Computed values

Q: What does r²SCAN-D4/SMD//B3LYP-D4 with no outer waters give for the formation of [Cu(C2H3O3)(H2O)4]⁺ from [Cu(H2O)6]²⁺ and C2H3O3⁻ with release of 2 H2O in aqueous solution (ligand, in any protonation state: glycolate) (remark: the same calculation in ωB97M-V/SMD missed its lab check; the method's mean absolute error on like measurements is 8.8 log units)?
A: The base-10 logarithm of the binding constant K at 25 °C is 9.4.

Q: What does ωB97M-V/SMD//B3LYP-D4 with 12 explicit outer waters give for [Ga(H2O)6]³⁺(aq) + CH3O3S⁻(aq) ⇌ [Ga(CH3O3S)(H2O)5]²⁺(aq) + H2O (ligand, in any protonation state: methanesulfonate) (remark: this method missed its lab check; the method's mean absolute error on like measurements is 1.8 log units)?
A: The base-10 logarithm of the binding constant K at 25 °C is 1.4 and the ΔG°_rxn(25 °C) is -7.8 kJ mol⁻¹.

Task: estimate the LC-ωPBE-D3(BJ)/SMD//B3LYP-D4 with no outer waters result for the aqueous equilibrium [SnF3(H2O)3]⁺ + F⁻ ⇌ [SnF4(H2O)2] + H2O (remark: the same calculation in ωB97M-V/SMD missed its lab check; the method's mean absolute error on like measurements is 8.8 log units).
Answer: base-10 logarithm of the binding constant K at 25 °C 23.8

Task: estimate the ωB97M-V/C-PCM//B3LYP-D4 with no outer waters result for the aqueous equilibrium [Ba(H2O)9]²⁺ + NH3 ⇌ [Ba(NH3)(H2O)8]²⁺ + H2O (remark: the same calculation in ωB97M-V/SMD missed its lab check).
Answer: base-10 logarithm of the binding constant K at 25 °C -1.4

Task: estimate the ωB97M-V/SMD//B3LYP-D4 with 12 explicit outer waters plus a DLPNO-CCSD(T) correction found without them result for [Y(H2O)8]3+ + C2H4NO2- = [Y(C2H4NO2)(H2O)6]2+ + 2 H2O (aqueous) (ligand, in any protonation state: glycinate) (remark: the same calculation in ωB97M-V/SMD missed its lab check; the method's mean absolute error on like measurements is 2.3 log units).
Answer: base-10 logarithm of the binding constant K at 25 °C 6.3

Q: What does r²SCAN-D4/SMD//B3LYP-D4 with no outer waters give for the aqueous equilibrium [Co(H2O)6]²⁺ + C10H12N2O8⁴⁻ ⇌ [Co(C10H12N2O8)(H2O)]²⁻ + 5 H2O (ligand, in any protonation state: ethylenediaminetetraacetate) (remark: the same calculation in ωB97M-V/SMD missed its lab check; the method's mean absolute error on like measurements is 8.8 log units)?
A: The base-10 logarithm of the binding constant K at 25 °C is 44.3.

Task: estimate the LC-ωPBE-D3(BJ)/SMD//B3LYP-D4 with no outer waters result for [Mg(H2O)6]²⁺ + Cl⁻ = [MgCl(H2O)5]⁺ + H2O in aqueous solution (remark: the same calculation in ωB97M-V/SMD missed its lab check; the method's mean absolute error on like measurements is 8.8 log units).
Answer: base-10 logarithm of the binding constant K at 25 °C 5.3

Q: What does PBE0-D3(BJ)/SMD//B3LYP-D4 with no outer waters give for [Fe(H2O)6]3+ + C6H5O3- = [Fe(C6H5O3)(H2O)4]2+ + 2 H2O (aqueous) (ligand, in any protonation state: maltolate) (remark: the same calculation in ωB97M-V/SMD missed its lab check; the method's mean absolute error on like measurements is 8.8 log units)?
A: The base-10 logarithm of the binding constant K at 25 °C is 30.5.

Q: What does r²SCAN-D4/SMD//B3LYP-D4 with 12 explicit outer waters give for the complex formation step NH3 + [Fe(H2O)6]³⁺ ⇌ [Fe(NH3)(H2O)5]³⁺ + H2O in aqueous medium (remark: the same calculation in ωB97M-V/SMD missed its lab check; the method's mean absolute error on like measurements is 1.9 log units)?
A: The base-10 logarithm of the binding constant K at 25 °C is 3.1.